{"formula": "TlCoMnCl6", "sg": "P1", "xc": "r²SCAN+U+rVV10", "spin splitting between the valence band edges [eV]": 0.01, "opposite-spin conduction band edge above the CBM [eV]": 2.82}
{"formula": "BiMg2MnO6", "sg": "R3", "xc": "r²SCAN+U", "spin splitting between the valence band edges [eV]": 1.19, "opposite-spin conduction band edge above the CBM [eV]": 2.29}
{"formula": "RbFeIrO6", "sg": "C2", "xc": "r²SCAN+U", "spin splitting between the valence band edges [eV]": 0.25, "opposite-spin conduction band edge above the CBM [eV]": 0.06}
{"formula": "Mg30ZnNiO32", "sg": "P4/mmm", "xc": "r²SCAN+U", "spin splitting between the valence band edges [eV]": 0.29, "opposite-spin conduction band edge above the CBM [eV]": 0.64}
{"formula": "C6H10Br2Cl2CuN8", "sg": "P21/c", "xc": "r²SCAN+rVV10", "spin splitting between the valence band edges [eV]": 0.44, "opposite-spin conduction band edge above the CBM [eV]": 2.09}
{"formula": "Cs2NaMn(CN)6", "sg": "P21/c", "xc": "DFT (r2SCAN)", "spin splitting between the valence band edges [eV]": 1.13, "opposite-spin conduction band edge above the CBM [eV]": 2.52}
{"formula": "TaV(PO4)3", "sg": "R3c", "xc": "r²SCAN+U", "spin splitting between the valence band edges [eV]": 1.12, "opposite-spin conduction band edge above the CBM [eV]": 0.83}
{"formula": "Rb3CeAc2Se6", "sg": "C2/m", "xc": "r²SCAN+rVV10", "spin splitting between the valence band edges [eV]": 1.51, "opposite-spin conduction band edge above the CBM [eV]": 0.17}
{"formula": "Tl2BaMnCl6", "sg": "P21/c", "xc": "r²SCAN+U+rVV10", "spin splitting between the valence band edges [eV]": 0.34, "opposite-spin conduction band edge above the CBM [eV]": 0.11}
{"formula": "Li3Y2USe6", "sg": "C2/m", "xc": "DFT (r2SCAN)", "spin splitting between the valence band edges [eV]": 1.87, "opposite-spin conduction band edge above the CBM [eV]": 0.19}
{"formula": "Tl5Ce2Br12", "sg": "C2/m", "xc": "r²SCAN+U", "spin splitting between the valence band edges [eV]": 0.68, "opposite-spin conduction band edge above the CBM [eV]": 1.51}
{"formula": "K2CoSi3O8", "sg": "P1", "xc": "r²SCAN+U", "spin splitting between the valence band edges [eV]": 0.61, "opposite-spin conduction band edge above the CBM [eV]": 0.11}